Calculated properties

SiH2Cl2 adsorbed on Si-terminated C54-TiSi2(111) precovered with 10.3 CH3 per nm², 1.36 nm² cell; rev-vdW-DF2 (remark: this method missed its lab check on clean surfaces; the surface itself rearranges; the layer rearranges into a lower form than its reference; an adsorbed state may be short-lived; the layer has a lower arrangement that the search missed; may include a further rebuilding of the surface); adsorption energy (negative if bound): -0.27 eV
TaCl5 on a free-standing WSe2 monolayer, molecular adsorption, coverage 0.66 nm⁻²; RPBE-D3//r2SCAN+rVV10 (remark: not checked against measurements); adsorption energy (negative if bound): -0.58 eV
EtSH adsorbed on bare tetragonal SrTiO3(001), TiO2-ended, molecular adsorption, coverage 0.83 nm⁻²; rev-vdW-DF2//r2SCAN+rVV10 (remark: not checked against measurements; the real surface's reconstruction is left out); adsorption energy (negative if bound): -0.91 eV
Al(CH3CH(CH2)CH3)F2 adspecies on the Al-terminated (10-11) surface of Ni2Al3; RPBE//rev-vdW-DF2 (remark: the same calculation in rev-vdW-DF2 missed its lab check); adsorption energy (negative if bound): -1.66 eV; formation energy (against Al(s), CH4(g), HF(g) and H2(g)): -1.06 eV
H2 adsorbed on (112)-oriented, Si-terminated tetragonal WSi2 after prior adsorption of 9.6 H atoms/nm², cell cross-section 1.24 nm^2; RPBE//rev-vdW-DF2 (remark: the same calculation in rev-vdW-DF2 missed its lab check on clean surfaces); adsorption energy (negative if bound): 0.03 eV; change in adsorption energy from the clean surface (positive if weaker): 0.01 eV
NH adsorbed on bare monoclinic HfO2(-111), coverage 0.76 per nm², intact; r2SCAN+rVV10 (remark: not checked against measurements); adsorption energy (negative if bound): -2.38 eV
RhCl(CO)2* on B-precovered Rh(211), 10.3 B nm⁻², cell cross-section 1.07 nm^2; RPBE//rev-vdW-DF2 (remark: the same calculation in rev-vdW-DF2 missed its lab check on clean surfaces; it may split as it lands); adsorption energy (negative if bound): -2.52 eV
ZrCl4 on unpassivated Si(111) (2×2) with adatoms and rest atoms, molecular adsorption, coverage 0.65 nm⁻²; rev-vdW-DF2//r2SCAN+rVV10 (remark: the same calculation in r2SCAN+rVV10 missed its lab check; partly dissociated, with a bond stretched by over 18%; at best metastable, as a reacted form is lower in r2SCAN+rVV10); adsorption energy (negative if bound): -1.16 eV